Computed values

Within DFT-PBEsol, polar orthorhombic (Pca21) ZrO2 with Sr on 3.12% of the cation sites and compensating vacancies on 1.56% of the O sites ((111) film at +3% biaxial strain, one quasi-random Zr31SrO63 cell) (remark: not checked against measurements) is found to have a cell parameter a of 5.325 angstrom, a unit-cell parameter b of 5.121 angstrom and a unit-cell edge c of 5.138 angstrom.
An O atom (in C3H6O; bonded to C, and to Si of the surface) of reacted acetone (turned into C4H9O (with CH3 from the slab, on Si)) on low-cristobalite SiO2 (101) facet carrying trimethylsilyloxy groups at 2.4/nm² and OH at 2.4/nm² (coverage 0.61 per nm²) was studied in r2SCAN ΔSCF on r2SCAN+rVV10 geometries (remark: not checked against measurements; one of several forms of this termination; other products may be lower), where its core-level O 1s binding-energy shift (relative to O bonded to C in gaseous acetone) equals -1.51 eV, its initial-state part of the O 1s shift (relative to O bonded to C in gaseous acetone) equals -0.34 eV and its final-state (screening) part of the O 1s shift (relative to O bonded to C in gaseous acetone) equals -1.17 eV.